First-principles data

- Al substituting for Ir at the Σ3 (111)[1-10] symmetric tilt grain boundary in CsCl-type IrAl, one antisite atom per 0.62 nm²: r²SCAN (remark: not checked against measurements) solute binding energy at the most stable site relative to a substitutional site in bulk IrAl, negative if bound -1.78 eV